hexagonal CoAl2TiO6 (P63mc) by r2SCAN+U -> magnetization M 0.0 μB/atom